Computed values

GGA-PBE predicts that a neutral Se interstitial in Cu<sub>2</sub>OSe (space group No. 115) (supercell of 32 atoms) has a largest displacement magnitude among host-lattice atoms of 1.608 Å. LDA predicts that a Ti-for-Y substitution in lanthanum yttrium aluminum oxide LaYAl<sub>2</sub>O<sub>6</sub> (space group No. 155) (site fraction 1/4) has a total magnetic moment per cell of 1 μB and a largest local magnetic moment (spin contribution) of 1.039 μB. PBE+D3(BJ) predicts that Sn4Se3S5 (space group Cm) has an enthalpy of formation of -0.48 eV/atom. GGA-PBE predicts that the (101) surface of AgO (space group P42/mmc) (5.6 Å film) has a vacuum work function of 5.55 eV.